DFT results

[HSE12] Ta₃SBr₇ [Cm, #8], +1.5% uniaxial strain parallel to [010]: absorption edge at α = 10 μm⁻¹ = 1.991 eV, reflectance R at λ = 589 nm = 25.41 %, real refractive index (589 nm) = 2.768, k at 589 nm = 0.804, real refractive index (193 nm) = 2.321, k at 193 nm = 0.774
[GFN1-xTB (tight binding)] B8 BeSe, at 2 GPa: volume = 14.8 Å^3/atom
[BLYP] intermetallic VRu₂Ga [P4₂/mmc, #131] (remark: doubtful): electronic DOS in a window of about ±0.4 eV centered on the Fermi energy = 0.513 states/eV per atom
[DFT (PBEsol)] zircon-type VBiO₄: hole effective mass (harmonic mean over directions) = 0.756 m_e
[r2SCAN meta-GGA] iron indium fluoride FeInF₆ [R3̄m, #166] (remark: not the ground state): formation energy = -2.33 eV per atom
[HSE06 hybrid DFT] intermetallic USn [P6₃/mmc, #194]: formation energy = -0.02 eV per atom
[r2SCAN+SOC] intermetallic Mn₂AlPt [P4/mmm, #123] (remark: not the ground state): calculated energy band gap = 0.00 eV
[HSE06 hybrid DFT] SrCaWO5 [P1]: volume = 16.3 Å^3/atom
[MACE-MPA-0 (machine-learned potential)] intermetallic HfTa₇ [P4/mmm, #123]: bulk modulus B = 174 GPa
[r2SCAN meta-GGA] Cs2AlGaC4O12 [P-1], -1% uniaxial strain along [100]: absorption edge at α = 10 μm⁻¹ = 5.891 eV, reflectance R at λ = 589 nm = 6.423 %, real refractive index (589 nm) = 1.679, k at 589 nm = 0.000, real refractive index (193 nm) = 2.002, k at 193 nm = 0.279
[HSE06 hybrid DFT] intermetallic Ir₃Co₄Ru [Cm, #8] (remark: doubtful: it includes the strain energy of another functional's geometry): formation energy = 0.10 eV per atom
[DFT (PBEsol)] intermetallic Y₃Mn₂In₃ [P6̄2m, #189]: formation energy = -0.17 eV per atom
[HSE06+D3(BJ)] NbNO₂F₆ [C2/m, #12]: calculated energy band gap = 5.96 eV
[r2SCAN meta-GGA] thallium iron tin telluride Tl₂FeSnTe₄ [I4̄2m, #121]: maximum site-projected spin moment = 3.391 Bohr magnetons
[PET-OMAD-S (machine-learned potential)] zirconium carbide Zr₆C [P3̄1m, #162]: G_Hill = 41.12 GPa, Hill-averaged Young's modulus = 107.3 GPa, C11 = 145.3 GPa, C12 = 64.70 GPa, C13 = 59.98 GPa, C33 = 168.7 GPa
[mBEEF] NaLi2AcBi2 [P-3m1], on the lattice of NaLi2AcSb2: calculated minimum vertical band gap = 0.906 eV